Calculated properties

Task: estimate the r2SCAN+rVV10 result for tetragonal MoO2(100) grown on monoclinic As2Te3(100) (remark: this method failed a lab check: work of separation).
Answer: work of separation per unit area 0.331 J m⁻²

Q: What does r2SCAN give for Sn3Ru in contact with amorphous ZrO2 (remark: a learned potential made the glass)?
A: The vacuum WF of the gate electrode with the dielectric removed is 4.32 eV and the unrelaxed W_sep is 0.371 J m⁻².

Q: What does r2SCAN+rVV10 give for Cmcm CrB(010) on R-3m CuAlO2(01-12)?
A: The shortest nearest-neighbor distance across the interface is 1.98 Å and the interface dipole is 0.598 eV.

Task: estimate the r2SCAN+rVV10 result for tetragonal FeNi(100) grown on orthorhombic MoO3(100) (remark: this method failed a lab check: work of separation).
Answer: work of separation per unit area 1.83 J m⁻²

Q: What does r2SCAN+rVV10 give for cubic YZn(110) grown on cubic CaO(100) (remark: this method failed a lab check: work of separation)?
A: The work of separation per unit area is 1.08 J m⁻².

Task: estimate the r2SCAN+rVV10 result for cubic DyH2(111) grown on cubic InSb(110) (remark: this method failed a lab check: work of separation).
Answer: work of separation per unit area 1.19 J m⁻²

Q: What does r2SCAN+rVV10 give for body-centered tetragonal In(110) grown on monoclinic TaAs2(20-1)?
A: The work of separation per unit area is 1.54 J m⁻², the shortest nearest-neighbor distance across the interface is 2.77 Å and the work function difference (In minus TaAs2) is -1.02 eV.

Task: estimate the r2SCAN+rVV10 result for the rhombohedral oxyfluoride-structured YOF(0001)–Sb(0001) interface.
Answer: equilibrium interface separation d_eq 3.06 Å

Q: What does r2SCAN+rVV10 give for Fm-3m MgSe(100) on I-4 Cu2ZnSnS4(001), fit 2?
A: The work of separation per unit area is 0.893 J m⁻² and the shortest nearest-neighbor distance across the interface is 2.43 Å.

Task: estimate the r2SCAN+rVV10 with HSE06 band edges result for Pbca HfO2(010) on Fd-3m Y2Ti2O7(100).
Answer: ΔE_v (HfO2 relative to Y2Ti2O7) 0.676 eV and ΔE_c (HfO2 relative to Y2Ti2O7) 2.18 eV

Task: estimate the r2SCAN+rVV10 result for hexagonal Ta2AlC(0001) grown on cubic ZnS(110).
Answer: shortest nearest-neighbor distance across the interface 2.50 Å and interface dipole 1.24 eV

Q: What does HSE06+SOC give for the GeSn (12.5% Sn)/Si0.5625Ge0.34375Sn0.09375 heterojunction (substrate: Si0.25Ge0.75(001))?
A: The ΔE_c (Si0.5625Ge0.34375Sn0.09375 relative to Ge0.875Sn0.125) is -0.114 eV, the ΔE_v (Ge0.875Sn0.125 relative to Si0.5625Ge0.34375Sn0.09375) is 0.634 eV and the theoretical energy gap of Si0.5625Ge0.34375Sn0.09375 is 0.859 eV.

Q: What does r2SCAN give for the NbSi2/GaSb(110) interface?
A: The interface energy per unit area is 1.53 J m⁻².

Q: What does r2SCAN+rVV10 give for BaCdPF (P4/nmm)?
A: The formation enthalpy is -2.07 eV per atom.

Task: estimate the r2SCAN result for the ZrN/AlSb(110) interface.
Answer: interface energy per unit area 1.40 J m⁻²

Task: estimate the r2SCAN+rVV10 with HSE06 band edges result for the half-Heusler ThNiSn(110)/tetragonal CuGaSe2(110) interface.
Answer: ΔE_v (ThNiSn relative to CuGaSe2) 0.639 eV and ΔE_c (ThNiSn relative to CuGaSe2) -0.493 eV